r2SCAN meta-GGA run on Tl3CuI4 in I-43m finished: high-frequency relative permittivity = 6.27